First-principles data

Calculations on a (100) film of KNa2VO4 (about 14 Å thick (on the ordered crystal's own axes), with Se for the outermost O) with DFT-LDA yield a calculated energy band gap of 1.57 eV. Calculations on Ag2Cu3 in P4/mmm with PET-OMAD-S (machine-learned potential) yield an average volume per atom of 13.5 Å3/atom.